Calculated properties

| compound | case | functional | remark | Voronoi atomic spin population ρ [electrons] | PAW-sphere s spin population of the atom [electrons] | integrated p spin density inside the atomic PAW sphere [electrons] | d-orbital spin population in the atom's PAW sphere [electrons] |
|---|---|---|---|---|---|---|---|
| 4H-SiC | Ti at the Si position paired with Cl at the C position, 4H polytype, charge 0, spin 1/2, on the quasi-cubic site of C and the quasi-cubic site of Si, about Cs symmetry, nucleus: Si with 4 C at 1.84 to 1.94 Å, 2.7 Å from the atom with the most spin, mean of 2 alike | HSE06 | the ground state is unsure | 0.017 | 0.003 | -0.002 | 0.007 |